DFT results

compound  space group  method  electronic density of states near the Fermi level (within about 0.4 eV) [states/eV per atom]
Sc4SbTe3  P2/c  DFT-r2SCAN  0.633